Simulation summary

WMo2Cr [P4/mmm], Fe substituting for Mo, 1 in 16 by DFT-PBEsol → DOS within ~0.4 eV of EF 0.744 states/eV per atom, spin polarization near EF 5.73 %, total spin moment per cell 3.014 μ_B, largest on-site spin moment 2.214 μ_B